{"compound": "cubic O₃SrTi", "space_group": "Pm-3m", "system": "copper on the strontium site (Cu_Sr)", "method": "DD-RSH-CAM", "shortest Cu–O bond length, q = +1 [angstrom]": 1.80, "off-centre displacement of the Cu atom at charge +1 [angstrom]": 1.50, "shortest Cu–O bond length, q = 0 [angstrom]": 1.95, "off-centre displacement of the Cu atom at charge 0 [angstrom]": 1.33, "shortest Cu–O bond length, q = -1 [angstrom]": 2.22, "off-centre displacement of the Cu atom at charge -1 [angstrom]": 0.72}
{"compound": "rutile SnO2", "space_group": "P42/mnm", "system": "Cu on Sn's site", "method": "DD-RSH-CAM", "shortest Cu–O bond length, q = -2 [angstrom]": 2.06, "off-centre displacement of the Cu atom at charge -2 [angstrom]": 0.00}
{"compound": "α-quartz GeO₂", "space_group": "P3₁21", "system": "interstitial copper atom (Cuᵢ)", "method": "HSE06", "shortest Cu–O bond length, q = +2 [angstrom]": 1.91, "shortest Cu–O bond length, q = +1 [angstrom]": 1.89, "shortest Cu–O bond length, q = 0 [angstrom]": 1.90}
{"compound": "B-O₅Ta₂", "space_group": "C2/c", "system": "copper on the tantalum site (Cu_Ta)", "method": "r2SCAN", "shortest Cu–O bond length, q = -4 [angstrom]": 1.99, "off-centre displacement of the Cu atom at charge -4 [angstrom]": 0.05}
{"compound": "LiNbO3-type LiO₃Ta", "system": "copper on the lithium site (Cu_Li)", "method": "HSE06", "shortest Cu–O bond length, q = 0 [angstrom]": 2.00, "off-centre displacement of the Cu atom at charge 0 [angstrom]": 0.56}
{"compound": "alpha-OSn", "space_group": "P4/nmm", "system": "copper on the tin site (Cu_Sn)", "method": "HSE06", "remark": "this charge state isn't settled", "shortest Cu–O bond length, q = -1 [angstrom]": 2.14, "off-centre displacement of the Cu atom at charge -1 [angstrom]": 0.40}
{"compound": "cubic Sc2O3", "space_group": "Ia-3", "system": "interstitial Cu", "method": "DD-RSH-CAM", "remark": "this charge state isn't settled", "shortest Cu–O bond length, q = +3 [angstrom]": 1.98, "shortest Cu–O bond length, q = +2 [angstrom]": 2.00, "shortest Cu–O bond length, q = +1 [angstrom]": 2.10}
{"compound": "wurtzite BeO", "space_group": "P6₃mc", "system": "copper on the beryllium site (Cu_Be)", "method": "HSE06", "shortest Cu–O bond length, q = -3 [angstrom]": 1.95, "off-centre displacement of the Cu atom at charge -3 [angstrom]": 0.14}
{"compound": "B-Nb2O5", "space_group": "C2/c", "system": "interstitial Cu", "method": "r2SCAN", "shortest Cu–O bond length, q = +5 [angstrom]": 1.85, "shortest Cu–O bond length, q = +4 [angstrom]": 1.84, "shortest Cu–O bond length, q = +3 [angstrom]": 1.91, "shortest Cu–O bond length, q = +2 [angstrom]": 1.89, "shortest Cu–O bond length, q = +1 [angstrom]": 1.88}
{"compound": "α-Al₂O₃", "space_group": "R-3c", "system": "copper on the aluminum site (Cu_Al)", "method": "DD-RSH-CAM", "shortest Cu–O bond length, q = +2 [angstrom]": 1.89, "off-centre displacement of the Cu atom at charge +2 [angstrom]": 0.15, "shortest Cu–O bond length, q = +1 [angstrom]": 1.91, "off-centre displacement of the Cu atom at charge +1 [angstrom]": 0.12, "shortest Cu–O bond length, q = 0 [angstrom]": 1.91, "off-centre displacement of the Cu atom at charge 0 [angstrom]": 0.03}
{"compound": "HfZrO4", "space_group": "P21", "system": "Cu on Hf's site, an ordered alloy", "method": "r2SCAN", "shortest Cu–O bond length, q = +3 [angstrom]": 1.81, "off-centre displacement of the Cu atom at charge +3 [angstrom]": 0.89, "shortest Cu–O bond length, q = +1 [angstrom]": 1.92, "off-centre displacement of the Cu atom at charge +1 [angstrom]": 0.43}
{"compound": "monoclinic HfO₂", "space_group": "P2₁/c", "system": "copper on the hafnium site (Cu_Hf)", "method": "DD-RSH-CAM", "shortest Cu–O bond length, q = +3 [angstrom]": 1.75, "off-centre displacement of the Cu atom at charge +3 [angstrom]": 0.90, "shortest Cu–O bond length, q = +1 [angstrom]": 1.90, "off-centre displacement of the Cu atom at charge +1 [angstrom]": 0.61, "shortest Cu–O bond length, q = -2 [angstrom]": 1.90, "off-centre displacement of the Cu atom at charge -2 [angstrom]": 0.63}
{"compound": "tetragonal O₂Zr", "system": "copper on the zirconium site (Cu_Zr)", "method": "HSE06", "remark": "this charge state isn't settled", "shortest Cu–O bond length, q = -3 [angstrom]": 2.16, "off-centre displacement of the Cu atom at charge -3 [angstrom]": 0.01}
{"compound": "wurtzite ZnO", "space_group": "P63mc", "system": "Cu on Zn's site", "method": "HSE06", "shortest Cu–O bond length, q = +1 [angstrom]": 1.88, "off-centre displacement of the Cu atom at charge +1 [angstrom]": 0.07, "shortest Cu–O bond length, q = 0 [angstrom]": 1.90, "off-centre displacement of the Cu atom at charge 0 [angstrom]": 0.04}
{"compound": "tetragonal BaTiO3", "space_group": "P4mm", "system": "Cu on Ba's site", "method": "r2SCAN", "remark": "the perfect host is probably unstable at 0 K", "shortest Cu–O bond length, q = +1 [angstrom]": 1.84, "off-centre displacement of the Cu atom at charge +1 [angstrom]": 1.49, "shortest Cu–O bond length, q = 0 [angstrom]": 1.96, "off-centre displacement of the Cu atom at charge 0 [angstrom]": 1.37, "shortest Cu–O bond length, q = -1 [angstrom]": 2.14, "off-centre displacement of the Cu atom at charge -1 [angstrom]": 1.08}
{"compound": "macedonite (O₃PbTi)", "system": "copper on the lead site (Cu_Pb)", "method": "DD-RSH-CAM", "shortest Cu–O bond length, q = 0 [angstrom]": 1.93, "off-centre displacement of the Cu atom at charge 0 [angstrom]": 1.20, "shortest Cu–O bond length, q = -1 [angstrom]": 2.19, "off-centre displacement of the Cu atom at charge -1 [angstrom]": 0.63}
{"compound": "rhombohedral LiNbO₃", "space_group": "R3c", "system": "interstitial copper atom (Cuᵢ)", "method": "r2SCAN", "remark": "the guest may have taken a host atom's site", "shortest Cu–O bond length, q = +4 [angstrom]": 1.90, "shortest Cu–O bond length, q = +2 [angstrom]": 1.95, "shortest Cu–O bond length, q = +1 [angstrom]": 1.94}
{"compound": "A-La₂O₃", "system": "interstitial copper atom (Cuᵢ)", "method": "r2SCAN", "shortest Cu–O bond length, q = +3 [angstrom]": 1.84, "shortest Cu–O bond length, q = +2 [angstrom]": 1.93, "shortest Cu–O bond length, q = +1 [angstrom]": 2.07, "shortest Cu–O bond length, q = -1 [angstrom]": 2.53}
{"compound": "ceria (CeO₂)", "space_group": "Fm-3m", "system": "interstitial copper atom (Cuᵢ)", "method": "r2SCAN", "shortest Cu–O bond length, q = +3 [angstrom]": 1.85, "shortest Cu–O bond length, q = +2 [angstrom]": 2.06}